Simulation summary

Formula	Space group	Theory	Remark	Total magnetic moment per atom [μB per atom]
Al₂SiO₅	C2/m	DFT (r2SCAN)	-	0.0
CaMoN3	C2/m	DFT (r2SCAN)	-	0.0
Mn₃MoN₄	Pmn2₁	DFT (r2SCAN)	-	0.0
CaLaMnTaO₆	P2₁	r2SCAN+U	-	0.0
Y₄N₂Se₂S	C2/m	DFT (r2SCAN)	-	0.0
Al2MoTe4	Cmcm	r2SCAN+rVV10	-	0.0
TeO₃ (tellurium trioxide)	Cmcm	r2SCAN+rVV10	-	0.0
Mg₃Fe₅Mo₄O₁₆	P-1	r2SCAN+U	the magnetic order is undecided	0.4
Ga₂TaTe₅	Amm2	r2SCAN+rVV10	-	0.0
Sn₃Ge₅	P2₁/m	DFT (r2SCAN)	-	0.0
Mg₂Ge₂O₄(O₂)	C2	DFT (r2SCAN)	-	0.0
CuFeNbO6	P-1	r2SCAN+U	-	0.0
Ge₂MoO₇	I2₁2₁2₁	r2SCAN+rVV10	-	0.0
Tc4Os3Al	Pmm2	DFT (r2SCAN)	-	0.0
Zr₄MnSi	P4/mcc	DFT (r2SCAN)	-	0.0
CuGa2PS2	I-4m2	r2SCAN+rVV10	-	0.0
Sn₂OF₂	P2₁/c	r2SCAN+U+rVV10	-	0.0
Ni₉Sn	P4/mmm	DFT (PBEsol)	the magnetic order is undecided	0.4
MgBeB4C4	Cm	r2SCAN+rVV10	-	0.0
Sc2MgGeP4	P21	r2SCAN+rVV10	-	0.0
Li₂Co₂Rh₂Ga₅	Cmcm	DFT (PBEsol)	the magnetic order is undecided	0.2
InSi2Sb	I-42d	r2SCAN+rVV10	-	0.0
CaCo₃Fe₈O₁₆	R3m	r2SCAN+U	-	1.1
Ag2Zn2O5	P2/c	DFT (r2SCAN)	-	0.0